Y<sub>3</sub>Ni<sub>7</sub>B<sub>2</sub> (R-3m, no. 166) / r2SCAN meta-GGA / real relative permittivity (n² − k²) at 633 nm -2.5 / imaginary part of the dielectric constant at a wavelength of 633 nm 19
Ag<sub>4</sub>Ga<sub>2</sub>Al (P-1, no. 2) / r2SCAN meta-GGA / optical absorption per unit volume of a small spherical particle in water between 400 and 700 nm 11 μm²/μm³ / optical absorption per unit volume of a small spherical particle in water between 700 and 1350 nm 2.5 μm²/μm³